Simulation summary

HSE06 predicts that monoclinic Tl2(SH)Br in No. 11 has a theoretical least direct gap of 2.37 eV, a theoretical band gap with spin-orbit coupling of 2.13 eV and a theoretical least direct gap with spin-orbit coupling of 2.18 eV.

r2SCAN shifted to the HSE06 gap+SOC gives orthorhombic FrScF4 in No. 63 a refractive index at long wavelengths of 1.49, an electronic permittivity of 2.22, a refractive index at 589 nm of 1.50, a birefringence at long wavelengths of 0.032, a birefringence at 589 nm of 0.033 and a Abbe number of 78.

r²SCAN predicts that hexagonal TmIrSn in No. 189 has a colour CIELAB (L*) of 71, a colour CIELAB (a*) of -1, a colour CIELAB (b*) of -7 and a colour CIELAB (C*) of 7.

r²SCAN gives orthorhombic Ni5Pt6Ga in No. 71 a volume of 13.3 Å³/atom.

r2SCAN+rVV10 predicts that monoclinic Sr6Bi2NSe in No. 14 has a field gradient Vzz (Bi) of 10.5 ×10²¹ V/m², a field gradient's asymmetry (Bi) of 0.91, a quadrupole coupling size (Bi) of 107 MHz, a highest NQR line (Bi) of 16.5 MHz, a field gradient Vzz (N) of -0.60 ×10²¹ V/m² and a field gradient's asymmetry (N) of 0.70.

r2SCAN+U predicts that rhombohedral MgMn4O8 in No. 166 has a Neel temperature of 100 K, a mean field temperature of 211 K, a Curie Weiss temperature of -73 K, a magnon bandwidth of 55 meV, a fastest magnon speed of 1.9 km/s and a slowest magnon speed of 0.37 km/s.

r²SCAN gives monoclinic Ti3ZnC in No. 12 a mean Bader charge (Ti) of 1.16 e, a mean Bader charge (Zn) of -1.28 e and a mean Bader charge (C) of -2.21 e.

r2SCAN+rVV10 gives orthorhombic RbLaMgTe3 in No. 63 a distance to the next valence band of 0.00 eV.

r²SCAN gives monoclinic Pd3Au2Sn2 in No. 12 a volume of 17.5 Å³/atom.

r²SCAN gives monoclinic Ta4CS5 in No. 12 a field gradient Vzz (C) of -0.95 ×10²¹ V/m² and a field gradient's asymmetry (C) of 0.60.

r²SCAN predicts that rhombohedral MgAg2Ga2 in No. 166 has a plasma frequency of 7.60 eV, a rms Fermi velocity of 12.1 ×10⁵ m/s, a resistivity times mean free path of 10.5 ×10⁻¹⁶ Ω m², a lowest plasma frequency of 7.10 eV, a highest plasma frequency of 8.51 eV and a resistivity times mean free path along best axis of 8.62 ×10⁻¹⁶ Ω m².

r²SCAN predicts that tetragonal YCoGe3 in No. 107 has a colour CIELAB (L*) of 81, a colour CIELAB (a*) of -1, a colour CIELAB (b*) of 3 and a colour CIELAB (C*) of 3.